DFT results

Crystal; Functional; Conduction-band offset (top layer minus the bottom layer) [eV]
bilayer with PtTeS on top of Mo0.75W0.25Se2; r2SCAN+rVV10 with HSE06 band edges; -1.36